DFT results

At the r²SCAN shifted to the HSE06 gap level, Ca3Ge4 [P63/m] shows a n_o(589 nm) of 4.03 and a n (E ∥ c, λ = 589 nm) of 4.23.
According to r²SCAN+U shifted to the HSE06 gap, TlCeMo2O8 [P-3m1] has an optical absorption edge at 1 μm⁻¹ (direct transitions only) of 5.87 eV, a calculated onset energy in excess of the band gap E_g of 2.89 eV, an optical absorption edge at 10 μm⁻¹ (direct transitions only) of 6.24 eV, a direct absorption coefficient at 589 nm of 0.00 per μm and an ideal solar cell efficiency for a 0.5 μm thick absorber with direct absorption only of 0.8 %.
At the r²SCAN+U+rVV10 level, Na2PbVCl6 [R3] shows a V-projected spin moment magnitude from a calculation with spin-orbit coupling of 2.51 Bohr magnetons and a total spin mag. moment incl. SO coupling of 3.00 μB per formula unit.
According to DFT-r2SCAN, Ba2CdGa7 [P-4m2] has a barium 5d density of states at the Fermi energy per eV per barium atom of 0.28, a cadmium 4d density of states at the Fermi energy per eV per cadmium atom of 0.015, a gallium 4s density of states at the Fermi energy per eV per gallium atom of 0.045 and a gallium 4p density of states at the Fermi energy per eV per gallium atom of 0.28.